DFT results

When the reaction O-H* + SiMe2(nBu)(NMe2) → O-SiMe2(nBu)* + HNMe2 (SiMe2(nBu)(NMe2) = butyl(dimethylamino)dimethylsilane) on amorphous HfO2 with 6.7 OH per nm² (1.19 nm² cell) is calculated with optB88-vdW//r2SCAN+rVV10 (remark: r2SCAN+rVV10 missed its lab check on barriers; one patch of a glass that a learned potential made), the transition-state energy (relative to the separated reactants) is -0.48 eV.
We ran HSE06-D3(BJ)//r2SCAN+rVV10 on the reaction O-H* + HfCp(NMe2)3 → O-Hf(C5H5)(NMe2)2* + HNMe2 (HfCp(NMe2)3 = (cyclopentadienyl)tris(dimethylamido)hafnium) at a full inhibitor layer of methanesulfonic acid (bound by MeSO3H + OH* → CH3SO3* + H2O; 3.4 per nm²) on amorphous SiO<sub>2</sub> with 4.1×10¹⁴ OH/cm² (1.45 nm² of surface per supercell) (remark: not checked against measurements; from a constrained structure, not a true saddle; one patch of a glass that a learned potential made; the slab has a lower form) and found that its transition-state energy (relative to the separated reactants) is 1.56 eV, its activation barrier (from the adsorbed state) is 2.41 eV and its shift of the transition-state energy by the inhibitor (inhibited less uninhibited surface, each at its best site) is 3.23 eV.
We ran r2SCAN+rVV10 on the reaction [C4H9O3P]H* + MoCl5 → [C4H9O3P]MoCl4* + HCl at a full inhibitor layer of butylphosphonic acid (bound by BuPO3H2 + OH* → PC4H10O3* + H2O; 5.4 per nm²) on amorphous Al<sub>2</sub>O<sub>3</sub> with 7.2×10¹⁴ OH/cm² (1.11 nm² of surface per supercell) (remark: not checked against measurements; from a constrained structure, not a true saddle; one patch of a glass that a learned potential made; the reference layer relaxed to a lower form; the slab has a lower form; the true top may be higher) and found that its transition-state energy (relative to the separated reactants) is 1.11 eV and its activation barrier (from the adsorbed state) is 1.63 eV.
When the reaction Si-O + H2O → Si-OH + H-O of one molecule with one Si-O bond in OSG (SiCOH) with one methyl group per three Si atoms (modeled as Si<sub>30</sub>C<sub>10</sub>O<sub>55</sub>H<sub>30</sub>) (single typical site: bond length 1.6 Å, Si under attack with 4 O neighbors, departing O with 2 Si neighbors and a bond angle of 164°) is calculated with rev-vdW-DF2 on r2SCAN+rVV10 geometries (remark: barely checked against measurements; the glass is a bond-switching model; probably about 0.2 eV too low, to judge by coupled cluster on molecules; a higher saddle may lie on the way), the transition-state energy (relative to the free gas and the empty glass) is 1.52 eV and the activation barrier (from the molecule's lowest state beside the bond) is 1.84 eV.